MeSO3H adsorbed on α-cristobalite SiO2(101) with 2.4 OSiMe3 and 2.4 OH per nm², molecular adsorption, coverage 0.61 nm⁻² by HSE06-D3//r²SCAN+rVV10 (remark: not checked against measurements; distant slab atoms move, so it may depend on the cell's size; one of several forms of this termination) => E_ad (negative values indicate attraction to the surface) -0.85 eV